First-principles data

- aluminum nitride, hafnium–scandium defect pair (Hf_Al–Sc_Al), charge -1, spin 1, about Cs symmetry, nucleus: N with 2 Al at 1.80 Å, 1 Hf at 2.05 Å and 1 Sc at 2.15 Å, 2.05 Å from the atom with the most spin: r²SCAN on HSE06 geometries CQ(¹⁴N) -0.69 MHz, site spin magnetisation (Voronoi-cell integration) 0.099 electrons
- boron nitride (F-43m, No. 216), substitutional zinc on the boron site, charge +1, spin 1, about C3v symmetry, nucleus: N with 4 B at 1.56 to 1.57 Å, 2.39 Å from the atom with the most spin, mean of 6 alike: r²SCAN on HSE06 geometries CQ(¹⁴N) 0.24 MHz, site spin magnetisation (Voronoi-cell integration) 0.048 electrons